Within r²SCAN, Cu3Au-type Ni3In is found to have a net magnetization of 0.23 Bohr magnetons per atom.

GeSiTe3 in C2/c was studied in r2SCAN+rVV10, where its net magnetization equals 0.00 Bohr magnetons per atom.

TaCoB in Pmmn was studied in r²SCAN, where its net magnetization equals 0.00 Bohr magnetons per atom.

KNaS2O7 in P-1 was studied in r²SCAN, where its net magnetization equals 0.00 Bohr magnetons per atom.

Cu2HgIn2S5 in Cm was studied in r²SCAN, where its net magnetization equals 0.00 Bohr magnetons per atom.

Within r²SCAN, La5Cu6 in Cmmm (remark: the magnetic order is undecided) is found to have a net magnetization of 0.09 Bohr magnetons per atom.

Li2MnN2 in P-3m1 was studied in r²SCAN, where its net magnetization equals 0.00 Bohr magnetons per atom.

Ga7AlSb8 in F-43m was studied in r2SCAN+rVV10, where its net magnetization equals 0.00 Bohr magnetons per atom.

Within r²SCAN, Tb4SiSe3 in I4/mmm (remark: 4f moments left out) is found to have a net magnetization of 0.00 Bohr magnetons per atom.

FeNiPt2 in P4/mmm was studied in r²SCAN, where its net magnetization equals 1.29 Bohr magnetons per atom.

Within r²SCAN, Sr5CaO6 in C2/m is found to have a net magnetization of 0.00 Bohr magnetons per atom.

CeZrIn6 in P4/mmm was studied in PBEsol (remark: the magnetic order is undecided), where its net magnetization equals 0.06 Bohr magnetons per atom.

Within r2SCAN+rVV10, PtAu2Sn4 in C2/m is found to have a net magnetization of 0.00 Bohr magnetons per atom.

Within r²SCAN, BaPd3Al2 in P6/mmm is found to have a net magnetization of 0.00 Bohr magnetons per atom.

La4B2N5 in C2/m was studied in r²SCAN, where its net magnetization equals 0.00 Bohr magnetons per atom.

Cu16Hg7RhSi8Te24S8 in Cm was studied in r2SCAN+rVV10, where its net magnetization equals 0.00 Bohr magnetons per atom.

SrIn2 in P63/mmc was studied in r2SCAN+rVV10, where its net magnetization equals 0.00 Bohr magnetons per atom.

MnNi4Zn3 in I4/mmm was studied in r²SCAN, where its net magnetization equals 0.60 Bohr magnetons per atom.

Within r²SCAN, Sm3ErO6 in Ia-3 (remark: 4f moments left out) is found to have a net magnetization of 0.00 Bohr magnetons per atom.

Experimentally, LaTiO3 (phase not stated) has a saturation moment per atom of 0.0014 μB (4.2 K, weak ferromagnet). GdFeO3-type lanthanum titanium trioxide was studied in r²SCAN, where its net magnetization equals 0.00 Bohr magnetons per atom.

In experiments on MnFe0.5Cr1.5O4 (alloy, spinel, Fd-3m), the saturation moment per atom is 0.114 μB. Within r2SCAN+U, Mn2FeCr3O8 in R-3m is found to have a net magnetization of 0.00 Bohr magnetons per atom.

Y3Sn5 in Fdd2 was studied in r²SCAN, where its net magnetization equals 0.00 Bohr magnetons per atom.

Within r²SCAN, Au5Hg8 in I-43m is found to have a net magnetization of 0.00 Bohr magnetons per atom.

Zr3SiN in Cmcm was studied in r²SCAN, where its net magnetization equals 0.00 Bohr magnetons per atom.